DFT results

compound & symmetry & method & heat of formation [eV atom⁻¹] & lab value \\
\hline
rhombohedral Sc2O3 & R-3c, No. 167 & r2SCAN-L & -3.72 & Sc2O3 (Ia-3): formation enthalpy -1908.7 kJ/mol (298 K) \\
Hg3ZnSe4 & I-42m & PET-MAD-S 1.6 (machine-learned potential) & -0.40 & - \\